{"formula": "β-Si3N4(0001) (OH: 6.0 nm⁻², NH: 6.0 nm⁻²)", "case": "etch step (*N)2(*NH)Si(OH) + H2O(g) + H2O(g) → (*N)2Si(OH)2···*NH2 + H2O(g) (H2O adding across the Si-N back bond (to *NH), with a second H2O as the proton's relay), A_cell = 1.50 nm²", "xc": "HSE06-D3(BJ)//r2SCAN+rVV10 with a CCSD(T) cluster correction", "remark": "not checked against measurements; the surface is metastable, as it has a lower form", "combined adsorption energy E_ads of both molecules in the pre-reaction complex (negative if favourable) [eV]": -1.12, "reaction energy ΔEr (free reactants → free products) [eV]": 1.12, "adsorbed product complex energy with respect to the isolated reactants [eV]": 0.61, "desorption energy E_des of the volatile product [eV]": 0.51}
{"formula": "α-cristobalite SiO2(101) with 4.9 Si-CH3 per nm²", "case": "etch step (*O)3Si(CH3) + HF(g) + NH3(g) → (*O)3SiF + CH4(g) + NH3(g) (HF replacing CH3, with NH3 as the proton's relay), 1.63 nm² cell", "xc": "rev-vdW-DF2//r2SCAN+rVV10", "remark": "not checked against measurements", "combined adsorption energy E_ads of both molecules in the pre-reaction complex (negative if favourable) [eV]": -0.94, "reaction energy ΔEr (free reactants → free products) [eV]": -1.51, "adsorbed product complex energy with respect to the isolated reactants [eV]": -1.88, "energy to remove the two co-adsorbed product molecules to the gas phase [eV]": 0.37}